Computed values

HgCu₂SiSe₃S (space group Cm, #8) | r2SCAN + spin-orbit coupling (remark: The undoped crystal's own electrons and holes change the coefficient by 10 μV/K or more up to 10¹⁹ per cm³ at 600 K and up to 10²⁰ at 900 K, and the second set's often at heavier doping and lower temperature too. Those values, of which some even have their sign reversed, hang on the gap, and on giving electrons and holes the same relaxation time. r2SCAN usually makes a gap too narrow. HSE06 gives these bands a gap of 1.05 eV) | thermoelectric power of the undoped crystal at 300 K -416 uV/K | thermoelectric power of the undoped crystal at 600 K -202 uV/K | thermoelectric power of the undoped crystal at 900 K -149 uV/K
Pb2Te3 (space group C2/c) | HSE06 + spin-orbit coupling | thermoelectric power of the undoped crystal at 300 K -143 uV/K | thermoelectric power of the undoped crystal at 600 K -53 uV/K | thermoelectric power of the undoped crystal at 900 K -17 uV/K
GaSrGeH (space group P3m1, #156), free holes | r2SCAN + spin-orbit coupling (remark: The undoped crystal's own electrons and holes change the coefficient by 10 μV/K or more up to 10¹⁸ per cm³ at 900 K, and the second set's often at heavier doping and lower temperature too. Those values hang on the gap, and on giving electrons and holes the same relaxation time. r2SCAN usually makes a gap too narrow. HSE06 gives these bands a gap of 0.97 eV) | maximum PF/τ at 300 K with a Seebeck coefficient of at least 100 μV/K in magnitude 4.7 ×10¹⁰ W/(m K² s) | maximum PF/τ at 600 K with a Seebeck coefficient of at least 100 μV/K in magnitude 22 ×10¹⁰ W/(m K² s) | maximum PF/τ at 900 K with a Seebeck coefficient of at least 100 μV/K in magnitude 46 ×10¹⁰ W/(m K² s)
MoCa₃N₃ (space group Cmcm, #63) | r2SCAN+U and PBEsol+U | ωLO,max 774 cm⁻¹